Calculated properties

| crystal | space group | theory | result |
|---|---|---|---|
| InZn$_{3}$Pd$_{6}$ | P2$_{1}$/m, monoclinic | r2SCAN meta-GGA | In 5p electron count per atom (filled states) 2.1; indium 5p band centre (filled states only, Fermi level at zero) -3.78 eV |
| Ga$_{2}$Ag$_{2}$Mg$_{5}$ | C2/m, monoclinic | r2SCAN meta-GGA | reflectance at a wavelength of 450 nm 76 %; reflectance at a wavelength of 550 nm 73 %; reflectance at a wavelength of 633 nm 68 %; reflectance at a wavelength of 650 nm 68 % |